crystal  space group  case  functional  remark  result  experimental value
Al$_2$AsInP$_2$  Imm2, no. 44  (100)-oriented surface, 4.0 Å slab  PBE0@PBE  -  ionization energy 6.50 eV  -
ordered W$_{0.5}$Mo$_{0.5}$S$_2$  P-6m2, no. 187  $\mathrm{Cl_{S}}$ center (next to 3 W), 1-in-16 replacement  DFT-PBE  doubtful: it includes the strain energy of another functional's geometry  substitution energy 1.62 eV  -
ordered Mg$_{0.5}$Hg$_{0.5}$Se$_{0.25}$S$_{0.75}$  Fmm2, no. 42  -  DFT (r2SCAN)  -  lattice constant a 8.328 Å; lattice constant b 8.357 Å; lattice constant c 11.54 Å  -
Mg  Fm-3m, no. 225  (311)-oriented surface, 5.4 Å slab  r2SCAN+D4  -  work function 3.76 eV  Mg (P63/mmc): work function 3.6 eV (W0 in W = W0 + alpha T, extrapolated to 0 K, thermionic emission)
Mn-Fe compound MnFe$_3$  Cmmm, no. 65  -  DFT (LDA)  -  net moment 1.72 μB/atom  -
ordered PbS$_{0.5}$Se$_{0.5}$  P3m1, no. 156  (11-20)-oriented surface, 4.2 Å slab  DFT-PBEsol  -  electron affinity 3.52 eV  -
beryllium zinc sulfide (BeZnS$_2$)  P3m1, no. 156  $\mathrm{S_{Be}}^{0}$ center, -3% biaxial strain in the (0001) plane, 36-atom supercell  hybrid DFT (HSE06)  -  theoretical widest gap near the Fermi level 1.902 eV; theoretical gap between filled and empty levels 1.902 eV  -
1T-LiS$_2$Ti  P-3m1, no. 164  (10-10)-oriented surface, 11.7 Å slab  DFT-PBE  -  density of states within about 0.2 eV of the Fermi level 0.370 states/eV per atom  -
yttrium scandium indium nitride (YScIn$_2$N$_4$)  Cm, no. 8  -  SevenNet-0 (machine-learned potential)  -  bulk modulus 156 GPa  -
Cl$_2$MgNa$_4$Te$_2$  I4/mmm, no. 139  (100)-oriented surface, 8.8 Å slab  DFT (r2SCAN)  -  electron affinity 2.56 eV  -
Hf4CN2  I-4m2  neutral Hf vacancy (5-fold site), 35-atom cell  DFT-PBE  -  density of states within about 0.4 eV of the Fermi level 0.452 states/eV per atom  -
Th-Cu compound Th$_2$Cu  I4/mcm, no. 140  (101)-oriented surface, 11.1 Å slab  PET-OMat-S (machine-learned potential)  -  surface energy 1.05 J/m2  -